Calculated properties

Calculations on L12 TiPd$_{3}$ (space group No. 221) (biaxial ε$_{∥}$ = -2%, (001) plane) with WC yield a DOS near E$_{F}$ (about ±0.2 eV) of 0.533 states/eV per atom, a mean Fermi velocity ⟨v$_{F}$⟩ of 2.164 10⁵ m/s, an E$_{strain}$ of 11.00 meV/atom and an average in-plane stress (σ$_{xx}$ + σ$_{yy}$)/2 (tensile > 0) of -6.499 GPa.